* ZnInGaO4 in R3m, substitutional erbium impurity at the gallium site, ordered supercell, charge state 0, isotropic average: PBEsol (partly with r2SCAN force constants) + T-matrix and Boltzmann transport (remark: the same calculation in r2SCAN missed its lab check; the real, disordered material conducts heat much less well) lattice thermal conductivity at 300 K for a defect concentration of 1 × 10¹⁷ cm⁻³ 23.2 W/(m·K), phonon thermal conductivity at 300 K and a defect density of 1 × 10¹⁸ cm⁻³ 23.1 W/(m·K), κ_ph (T = 300 K, n_def = 1 × 10¹⁹ cm⁻³) 22.5 W/(m·K), phonon thermal conductivity at 300 K and a defect density of 1 × 10²⁰ cm⁻³ 19.1 W/(m·K), lattice thermal conductivity κ_L (300 K, 1e21 defects/cm³) 11.8 W/(m·K)